## K4Na4O2ICl3 (Amm2)
LDA results
remark: doubtful: it includes the strain energy of another functional's geometry
ΔE_mix vs. I4/mmm K2Na2OI2 and I4/mmm K2Na2OCl2: 10.49 meV per atom